DFT results

When trigonal Pt3SnHfSe10 (space group P3m1, No. 156) (at 1.5 GPa) is calculated with r²SCAN+D3(BJ), the calculated band gap E_g is 0.0 eV.
We ran DFT (LDA) on trigonal Hf3STe5 (space group P3m1, No. 156) and found that its calculated band gap E_g is 0.0 eV.
When CsMg4PAs2 (space group P4/mmm) (at 1.5 GPa) is calculated with DFT (LDA), the calculated band gap E_g is 1.0 eV.
When orthorhombic AlAgAu2 (space group Immm, No. 71) is calculated with DFT-HSE06, the calculated band gap E_g is 0.0 eV.